First-principles data

## tetragonal K4HgBr6 [P4/mnc]
r2SCAN+rVV10 results
number of electrons in occupied 3p states per K atom: 6.0
centre of gravity of the occupied K 3p states with respect to the top of the valence band: -12.07 eV
number of electrons in occupied 5d states per Hg atom: 9.9
centre of gravity of the occupied Hg 5d states with respect to the top of the valence band: -5.64 eV
number of electrons in occupied 4p states per Br atom: 5.7
centre of gravity of the occupied Br 4p states with respect to the top of the valence band: -1.15 eV

## K2Sc(CO3)(PO4) [P21/m]
r2SCAN results
number of electrons in occupied 3p states per P atom: 1.0
centre of gravity of the occupied P 3p states with respect to the top of the valence band: -5.10 eV
number of electrons in occupied 2p states per O atom: 5.0
centre of gravity of the occupied O 2p states with respect to the top of the valence band: -2.71 eV

## Eu2Si2O7 [P21/c]
r2SCAN results
number of electrons in occupied 2p states per O atom: 5.0
centre of gravity of the occupied O 2p states with respect to the top of the valence band: -2.65 eV

## orthorhombic Y6ScPd3 [Cmc21]
r2SCAN results
number of electrons in occupied 4d states per Y atom: 2.0
EF-referenced center of mass of the occupied Y 4d partial DOS: -1.54 eV
number of electrons in occupied 3d states per Sc atom: 1.6
EF-referenced center of mass of the occupied Sc 3d partial DOS: -1.04 eV
number of electrons in occupied 4d states per Pd atom: 9.2
EF-referenced center of mass of the occupied Pd 4d partial DOS: -3.72 eV

## BaPt2ZnSn [I-4m2]
r2SCAN results
number of electrons in occupied 5s states per Sn atom: 1.6
EF-referenced center of mass of the occupied Sn 5s partial DOS: -7.64 eV
number of electrons in occupied 5p states per Sn atom: 3.0
EF-referenced center of mass of the occupied Sn 5p partial DOS: -3.50 eV

## monoclinic TlSbSiSe4 [P21/m]
r2SCAN+rVV10 results
number of electrons in occupied 6s states per Tl atom: 1.9
centre of gravity of the occupied Tl 6s states with respect to the top of the valence band: -4.38 eV
number of electrons in occupied 6p states per Tl atom: 0.9
number of electrons in occupied 5s states per Sb atom: 1.9
centre of gravity of the occupied Sb 5s states with respect to the top of the valence band: -8.07 eV
number of electrons in occupied 5p states per Sb atom: 2.4

## monoclinic CrPaO5 [C2]
r2SCAN results
number of electrons in occupied 2p states per O atom: 4.6
centre of gravity of the occupied O 2p states with respect to the top of the valence band: -2.85 eV

## orthorhombic Mg2Ag7ZnSb2 [Cmmm]
r2SCAN results
number of electrons in occupied 4d states per Ag atom: 9.9
EF-referenced center of mass of the occupied Ag 4d partial DOS: -4.91 eV
number of electrons in occupied 3d states per Zn atom: 10
EF-referenced center of mass of the occupied Zn 3d partial DOS: -7.57 eV
number of electrons in occupied 5s states per Sb atom: 1.8
EF-referenced center of mass of the occupied Sb 5s partial DOS: -9.41 eV

## MnPd3In [C2/c]
r2SCAN results
number of electrons in occupied 3d states per Mn atom: 5.4
EF-referenced center of mass of the occupied Mn 3d partial DOS: -3.42 eV
number of electrons in occupied 4d states per Pd atom: 9.4
EF-referenced center of mass of the occupied Pd 4d partial DOS: -2.99 eV
number of electrons in occupied 5s states per In atom: 1.2
EF-referenced center of mass of the occupied In 5s partial DOS: -6.44 eV

## C16H11ClO2 [P-1]
r2SCAN+rVV10 results
number of electrons in occupied 2p states per C atom: 2.7
centre of gravity of the occupied C 2p states with respect to the top of the valence band: -4.88 eV
number of electrons in occupied 1s states per H atom: 0.7
centre of gravity of the occupied H 1s states with respect to the top of the valence band: -5.69 eV
number of electrons in occupied 2p states per O atom: 4.5
centre of gravity of the occupied O 2p states with respect to the top of the valence band: -4.39 eV

## Ag3Au2In2 [C2/m]
r2SCAN results
number of electrons in occupied 4d states per Ag atom: 9.8
EF-referenced center of mass of the occupied Ag 4d partial DOS: -4.90 eV
number of electrons in occupied 5d states per Au atom: 9.7
EF-referenced center of mass of the occupied Au 5d partial DOS: -4.76 eV
number of electrons in occupied 5s states per In atom: 1.3
EF-referenced center of mass of the occupied In 5s partial DOS: -5.76 eV

## La7Pd5In6Ge3 [P-6]
r2SCAN results
number of electrons in occupied 4p states per Ge atom: 2.9
EF-referenced center of mass of the occupied Ge 4p partial DOS: -2.18 eV

## tetragonal Cu2MgGaS4 [I-42m]
r2SCAN results
number of electrons in occupied 3d states per Cu atom: 9.6
EF-referenced center of mass of the occupied Cu 3d partial DOS: -1.98 eV
number of electrons in occupied 4s states per Ga atom: 1.0
EF-referenced center of mass of the occupied Ga 4s partial DOS: -8.30 eV
number of electrons in occupied 4p states per Ga atom: 1.7
number of electrons in occupied 3p states per S atom: 4.9

## orthorhombic V12Zn3Ge [Pmmm]
r2SCAN results
number of electrons in occupied 4p states per Ge atom: 3.3
EF-referenced center of mass of the occupied Ge 4p partial DOS: -3.72 eV

## LaY5Te6 [C2/m]
r2SCAN+rVV10 results
number of electrons in occupied 5d states per La atom: 2.4
number of electrons in occupied 4f states per La atom: 0.2
EF-referenced center of mass of the occupied La 4f partial DOS: -2.01 eV
number of electrons in occupied 4d states per Y atom: 2.2
number of electrons in occupied 5s states per Te atom: 1.6
EF-referenced center of mass of the occupied Te 5s partial DOS: -12.87 eV

## defect chalcopyrite CdGa2S4 [I-4]
r2SCAN results
number of electrons in occupied 4d states per Cd atom: 10
centre of gravity of the occupied Cd 4d states with respect to the top of the valence band: -7.43 eV
number of electrons in occupied 4s states per Ga atom: 1.0
centre of gravity of the occupied Ga 4s states with respect to the top of the valence band: -7.25 eV
number of electrons in occupied 4p states per Ga atom: 1.7
number of electrons in occupied 3p states per S atom: 4.7

## Zr3AlB4 [Pmmm]
r2SCAN results
number of electrons in occupied 4d states per Zr atom: 3.0
EF-referenced center of mass of the occupied Zr 4d partial DOS: -3.16 eV
number of electrons in occupied 3p states per Al atom: 2.1
EF-referenced center of mass of the occupied Al 3p partial DOS: -3.41 eV
number of electrons in occupied 2p states per B atom: 2.5
EF-referenced center of mass of the occupied B 2p partial DOS: -4.41 eV

## orthorhombic MnPd8Zn2 [Immm]
r2SCAN results
number of electrons in occupied 3d states per Mn atom: 5.4
EF-referenced center of mass of the occupied Mn 3d partial DOS: -2.92 eV
number of electrons in occupied 4d states per Pd atom: 9.5
EF-referenced center of mass of the occupied Pd 4d partial DOS: -2.45 eV
number of electrons in occupied 3d states per Zn atom: 10
EF-referenced center of mass of the occupied Zn 3d partial DOS: -6.90 eV

## rhombohedral Sc2Mg2Pd3 [R-3m]
r2SCAN results
number of electrons in occupied 3d states per Sc atom: 1.8
EF-referenced center of mass of the occupied Sc 3d partial DOS: -2.27 eV
number of electrons in occupied 4d states per Pd atom: 9.4
EF-referenced center of mass of the occupied Pd 4d partial DOS: -3.56 eV

## monoclinic Cs3Nd2HoTe6 [C2/m]
r2SCAN+rVV10 results
number of electrons in occupied 5p states per Cs atom: 6.0
centre of gravity of the occupied Cs 5p states with respect to the top of the valence band: -8.62 eV
number of electrons in occupied 5d states per Nd atom: 1.8
number of electrons in occupied 5d states per Ho atom: 1.8
number of electrons in occupied 5s states per Te atom: 1.7
centre of gravity of the occupied Te 5s states with respect to the top of the valence band: -10.09 eV

## rhombohedral BaGeF [R-3m]
r2SCAN results
number of electrons in occupied 5p states per Ba atom: 5.9
EF-referenced center of mass of the occupied Ba 5p partial DOS: -13.80 eV
number of electrons in occupied 4s states per Ge atom: 1.5
EF-referenced center of mass of the occupied Ge 4s partial DOS: -8.26 eV
number of electrons in occupied 4p states per Ge atom: 3.0
EF-referenced center of mass of the occupied Ge 4p partial DOS: -2.44 eV

## monoclinic GaHfF5 [C2/c]
r2SCAN results
number of electrons in occupied 4s states per Ga atom: 1.8
centre of gravity of the occupied Ga 4s states with respect to the top of the valence band: -1.27 eV
number of electrons in occupied 4p states per Ga atom: 0.5
centre of gravity of the occupied Ga 4p states with respect to the top of the valence band: -3.66 eV
number of electrons in occupied 5d states per Hf atom: 1.4
centre of gravity of the occupied Hf 5d states with respect to the top of the valence band: -5.46 eV

## orthorhombic Y5In2Si2 [Cmce]
r2SCAN results
number of electrons in occupied 4d states per Y atom: 2.0
EF-referenced center of mass of the occupied Y 4d partial DOS: -1.80 eV
number of electrons in occupied 5s states per In atom: 1.2
EF-referenced center of mass of the occupied In 5s partial DOS: -5.54 eV
number of electrons in occupied 5p states per In atom: 2.3
EF-referenced center of mass of the occupied In 5p partial DOS: -1.52 eV

## tetragonal Ba2Mg3AgGe4 [P-4m2]
r2SCAN results
number of electrons in occupied 4p states per Ge atom: 3.8
EF-referenced center of mass of the occupied Ge 4p partial DOS: -1.87 eV

## triclinic C22H36CuN6O12 [P-1]
r2SCAN+rVV10 results
number of electrons in occupied 2p states per C atom: 2.6
centre of gravity of the occupied C 2p states with respect to the top of the valence band: -5.23 eV
number of electrons in occupied 2p states per O atom: 4.8
centre of gravity of the occupied O 2p states with respect to the top of the valence band: -3.78 eV

## MgPd2As [Pnma]
r2SCAN results
number of electrons in occupied 4d states per Pd atom: 9.3
EF-referenced center of mass of the occupied Pd 4d partial DOS: -3.33 eV
number of electrons in occupied 4s states per As atom: 1.6
EF-referenced center of mass of the occupied As 4s partial DOS: -12.01 eV
number of electrons in occupied 4p states per As atom: 3.8
EF-referenced center of mass of the occupied As 4p partial DOS: -4.42 eV

## trigonal VMnAlC [P-3m1]
r2SCAN results
number of electrons in occupied 2p states per C atom: 3.3
EF-referenced center of mass of the occupied C 2p partial DOS: -4.98 eV

## BaRh2In2 [Fddd]
r2SCAN results
number of electrons in occupied 5p states per Ba atom: 5.9
EF-referenced center of mass of the occupied Ba 5p partial DOS: -13.67 eV
number of electrons in occupied 4d states per Rh atom: 8.6
EF-referenced center of mass of the occupied Rh 4d partial DOS: -1.96 eV
number of electrons in occupied 5s states per In atom: 1.3
EF-referenced center of mass of the occupied In 5s partial DOS: -5.78 eV

## monoclinic Hf2TiNi2Pd2As4 [Pm]
r2SCAN results
number of electrons in occupied 4d states per Pd atom: 9.2
EF-referenced center of mass of the occupied Pd 4d partial DOS: -3.76 eV
number of electrons in occupied 4s states per As atom: 1.5
EF-referenced center of mass of the occupied As 4s partial DOS: -12.24 eV
number of electrons in occupied 4p states per As atom: 3.8
EF-referenced center of mass of the occupied As 4p partial DOS: -4.39 eV

## tetragonal Zr2CuIn [P4/mmm]
r2SCAN results
number of electrons in occupied 4d states per Zr atom: 3.2
EF-referenced center of mass of the occupied Zr 4d partial DOS: -1.72 eV
number of electrons in occupied 3d states per Cu atom: 9.6
EF-referenced center of mass of the occupied Cu 3d partial DOS: -3.36 eV
number of electrons in occupied 5s states per In atom: 1.1
EF-referenced center of mass of the occupied In 5s partial DOS: -6.16 eV

## hexagonal La2Mg12Pt7 [P-6]
r2SCAN results
number of electrons in occupied 5d states per La atom: 2.3
EF-referenced center of mass of the occupied La 5d partial DOS: -2.62 eV
number of electrons in occupied 4f states per La atom: 0.2
EF-referenced center of mass of the occupied La 4f partial DOS: -2.20 eV
number of electrons in occupied 5d states per Pt atom: 9.4
EF-referenced center of mass of the occupied Pt 5d partial DOS: -3.36 eV

## Ni5(SeO3)4Cl2 [P-1]
r2SCAN+U results
number of electrons in occupied 2p states per O atom: 5.0
centre of gravity of the occupied O 2p states with respect to the top of the valence band: -3.38 eV